{"compound": "amorphous InGaZnO4 with a low mass density of 5.24 g cm⁻³", "system": "In atom (bonded to 5 O at 2.07 to 2.22 Å), no defects, quench #8", "method": "LAK on r²SCAN geometries", "remark": "such values missed their lab check, which had only other elements; a learned potential made the glass", "¹¹⁵In nuclear quadrupole coupling constant (C_Q) [MHz]": 246}